Simulation summary

Compound; Space group; Case; Functional; Nearest-neighbour Hf–Te distance, charge state +1 [Å]; off-center displacement of Hf (charge state +1) [Å]
BiSbTe3; P2/m; Hf on Sb's site, an ordered alloy; DD-RSH-CAM; 2.91; 0.17